Computed values

When ordered Zr0.5Ti0.5MoSi2 [Pmm2, No. 25] is calculated with PBE, the V/N is 15.9 Å³/atom.